Simulation summary

ZrTa5C2 (space group C2, No. 5) | r²SCAN | calculated E_gap: 0.00 eV